First-principles data

Within r2SCAN+rVV10, HgCdTeSe (Pmm2) is found to have a volume of 31.6 Å³ per atom. T′-phase neodymium cuprate was studied in r2SCAN, where its shear modulus equals 68 GPa and its Young's modulus equals 178 GPa. Within r2SCAN, MgCr2Si2 (I4/mmm) is found to have a net magnetic moment of 0.00 μB per atom. Within r2SCAN, PtGeO3 (C2/c) is found to have a formation energy of -1.23 eV per atom. Within r2SCAN, the NiRhAl2(103) surface (P4/mmm) (treated as non-magnetic) is found to have a work function of 4.54 eV. W2Re10C7 (P6_3/mmc) was studied in r2SCAN, where its density equals 17.92 g/cm³, its energy above competing phases equals 9 meV/atom, its cohesive energy equals 7.71 eV/atom and its states at Fermi level equals 0.21 per eV per atom. LaInTe2 (I4_1/amd) was studied in rev-vdW-DF2, where its formation energy equals -1.03 eV per atom. Mn2FeNi9 (P-3m1) was studied in r2SCAN, where its largest atomic moment equals 3.54 μB, its magnetisation equals 1.44 T, its size of the spin polarisation at Fermi level equals 29 % and its lead of parallel spins over the best other order equals 76 meV per magnetic atom.